Calculated properties

Q: What does r2SCAN give for a nearest-neighbor S_{N}–Si_{Al} pair in w-AlN (defect charge 0, near-Cs geometry, strictly C1)?
A: The average Si–N bond length over 3 bonds to the defect Si is 1.817 Å and the net integrated spin magnetization is 0 μB.